Computed values

* Cu5V2O10 [P21/c], gap: own, wavelength: 263, period: 136, width: 41, height: 204: r2SCAN+U, with independent particles n<sub>film</sub>(263 nm) 2.26, film k at 263 nm 1.14